Computed values

| compound | symmetry | system | theory | remark | result |
|---|---|---|---|---|---|
| cubic Cr₃As | Pm3̄n | neutral chromium-on-arsenic antisite (CrAs), simulation box of 32 atoms | HSE06 hybrid DFT | - | electronic DOS in a window of about ±0.4 eV centered on the Fermi energy 0.562 states/eV per atom |
| tetragonal Nb₂TaGe₂ | P4/mbm | (100) face, slab thickness = 3.4 Å | r2SCAN meta-GGA | - | electronic DOS in a window of about ±0.2 eV centered on the Fermi energy 0.928 states/eV per atom |
| AlGa3NPAs2 | Cm | - | r²SCAN0 | - | E_mix (ref. Ga₄NPAs₂ and Al₄NPAs₂, both I4̄2m) -1.338 meV per atom |
| rhombohedral ordered Sn₀.₆Ge₀.₁Si₀.₃ | R3m | - | TPSS | doubtful | electronic DOS in a window of about ±0.4 eV centered on the Fermi energy 0.141 states/eV per atom |
| orthorhombic Ga₄N₂PAs | Amm2 | silicon incorporated on the arsenic sublattice (SiAs), 1 in every 6 substituted | r2SCAN meta-GGA | doubtful | substitutional energy 1.59 eV |
| Rh2InP | Pmmn | - | PET-OMAD-S (machine-learned potential) | - | bulk modulus K 153 GPa |
| tetragonal Bi₂Mg₂Ba | I4/mmm | (101) face, slab thickness = 4.4 Å | HISS | - | ionization potential 4.27 eV |
| tetragonal CuRh₅ | P4/mmm | (110) face, slab thickness = 5.7 Å | DFT-LDA | - | electronic DOS in a window of about ±0.2 eV centered on the Fermi energy 1.800 states/eV per atom |
| Mg3Y3CuSi2 | P-62m | - | BEEF-vdW | - | electronic DOS in a window of about ±0.4 eV centered on the Fermi energy 0.392 states/eV per atom |
| hexagonal Mn₃Ti₃SiAs₂ | P6̄2m | phosphorus incorporated on the arsenic sublattice (PAs), 1 in every 6 substituted | PBEsol+DMFT | - | maximum PM-phase persistent d-shell moment 1.438 Bohr magnetons; maximum instantaneous local moment of a d shell 2.432 Bohr magnetons |
| orthorhombic ordered In₀.₅Al₀.₅S | Ima2 | (010) face, slab thickness = 4.5 Å | GGA-PBEsol | - | ionization potential 5.36 eV |
| tetragonal GeS₂ | P4₂/nmc | carbon incorporated on the sulfur sublattice (CS), 1 in every 16 substituted | r²SCAN+D3(BJ) | doubtful | highest spin moment of any atom 0.869 Bohr magnetons |
| monoclinic Sn₂BaO₃ | C2/c | hydrogen incorporated on the oxygen sublattice (HO) (site 2 of 2), 1 in every 18 substituted | HSE06 hybrid DFT | - | calculated largest gap near EF 1.216 eV; calculated HOMO-LUMO energy gap ΔEHL 0.000 eV |
| tetragonal Zn₂Rh₂Ba | I4/mmm | cesium incorporated on the barium sublattice (CsBa), 1 in every 5 substituted | HSE03 | - | electronic DOS in a window of about ±0.4 eV centered on the Fermi energy 0.323 states/eV per atom |
| tetragonal Sn₂CaS₃ | I4/mmm | - | PET-OMAD-S (machine-learned potential) | - | lowest Γ-point phonon frequency excluding acoustic modes (imaginary reported as negative) 48.04 cm^-1 |
| rhombohedral Y₃MgN | R3̄c | - | r²SCAN+D3(BJ) | - | electronic DOS in a window of about ±0.2 eV centered on the Fermi energy 0.718 states/eV per atom |